DFT results

Crystal & Symmetry & Method & Remark & Highest optical phonon frequency at Γ [cm-1] \\
\hline
hafnium chloride (Hf₃Cl₁₀) & P1̄, triclinic & r²SCAN+rVV10 & without LO-TO splitting & 359 \\
yttrium oxyselenide & I4/mmm, tetragonal & r²SCAN & without LO-TO splitting & 553 \\
barium lanthanum sulfide (BaLa₂S₄) & I4̄2d, tetragonal & r²SCAN+rVV10 & without LO-TO splitting & 282 \\
rubidium gold arsenide (Rb₂AuAs) & Cmcm, orthorhombic & r²SCAN+rVV10 & without LO-TO splitting & 209 \\